DFT results

Within hybrid DFT (HSE06), interstitial H near the interface of pseudomorphic Si$_{0.75}$Ge$_{0.25}$ on Si(001) (6.8 Å into the Si from interface 1, bonded to 2 Si at charge +1, bonded to 1 Si at charge -1) (remark: one site in one model; a metastable level; this method missed its lab check) is found to have a (+1/0) charge transition level above the VBM of Si$_{0.75}$Ge$_{0.25}$ of 0.66 eV, a depth of the (+1/0) level below the Si$_{0.75}$Ge$_{0.25}$ conduction band minimum of 0.25 eV, a thermodynamic transition level ε(+1/0) relative to the Si valence band maximum of 0.92 eV, a (+1/0) charge transition level below the CBM of Si of 0.21 eV, a (0/-1) charge transition level above the VBM of Si$_{0.75}$Ge$_{0.25}$ of 0.37 eV and a depth of the (0/-1) level below the Si$_{0.75}$Ge$_{0.25}$ conduction band minimum of 0.54 eV. Within DFT (LDA), Al,Si-codoped polar orthorhombic (Pca2_1) Hf$_{0.5}$Zr$_{0.5}$O$_{2}$ with Al on 6.25% and Si on 3.12% of the cation sites and compensating vacancies on 1.56% of the O sites (unstressed, disorder represented by a single Zr$_{15}$Hf$_{14}$Al$_{2}$SiO$_{63}$ quasirandom cell) (remark: not checked against measurements; uncertain, as one strain is very soft) is found to have a Hill-averaged bulk modulus of 215 GPa and a G$_{H}$ of 81 GPa. Within HSE06 on r2SCAN geometries, an In atom (neighbours O at 2.04, 2.17, 2.18, 2.25, 2.32 and 2.56 Å; nearest metal Zn at 3.12 Å; 5.46 Å from the defect) at an O vacancy (charge +1; the missing O was bonded to 1 Ga and 2 Zn; nearest metals Ga at 1.7 Å, Zn at 2.1 Å, Zn at 2.4 Å, Ga at 3.2 Å and Ga at 3.4 Å) in amorphous form of InGaZnO$_{4}$ (remark: not checked against measurements; a learned potential made the glass; it may ionize in a larger cell; this method's Ga and In couplings were 30 to 70% too small in two measured radicals; the isotropic part lacks core polarization; this form is never the stable one in HSE06) is found to have a Fermi contact term for ¹¹⁵In of 65.2 MHz, a smallest-magnitude principal value of the ¹¹⁵In hyperfine tensor of 63.8 MHz, a principal ¹¹⁵In hyperfine coupling constant of intermediate magnitude of 63.9 MHz and a largest-magnitude eigenvalue of the In-115 hyperfine matrix of 67.9 MHz. Within rev-vdW-DF2, the reaction CH3I* → CH3* + I* on Si-terminated TiSi(210) (axes b < c < a) (remark: not checked against measurements) is found to have an energy of reaction with all species adsorbed separately of -0.93 eV. wurtzite AlN with B on 6.25% of the cation sites (stress-free, one quasi-random Al45B3N48 cell) was studied in DFT (LDA), where its piezoelectrically stiffened longitudinal sound velocity along the c axis equals 11.10 km/s. the product complex of the gas-phase ligand exchange TaF5 + AlCl3 → TaClF4 + AlCl2F (singlet) was studied in ωB97M-V//ωB97X-D3(BJ) (remark: not checked against measurements), where its relative enthalpy at 298 K (vs. separated reactants) equals -142.1 kJ mol⁻¹. Within B3LYP-D4/C-PCM, the fourth transition state in the aqueous cleavage of the Si-N bond of SiF3-NHSiH3 (a cluster model of silicon nitride) by HF (3 further explicit waters, etchant at 1 mol/L, associative path; at this point: Si-N breaks and H transfer) is found to have a silicon–nitrogen separation along the bond to the leaving group of 3.324 Å and an absolute value of the imaginary frequency of 52 cm-1. Within ωB97M-V//ωB97X-D3(BJ), the gas-phase addition of H$_{2}$O to MoO$_{2}$Cl$_{2}$ to form MoO(OH)$_{2}$Cl$_{2}$ is found to have a quantum tunnelling correction factor at 100 °C from the Eckart model for the highest transition state of 5, a quantum tunnelling correction factor at 200 °C from the Eckart model for the highest transition state of 2.5, a quantum tunnelling correction factor at 300 °C from the Eckart model for the highest transition state of 1.8 and a quantum tunnelling correction factor at 400 °C from the Eckart model for the highest transition state of 1.5.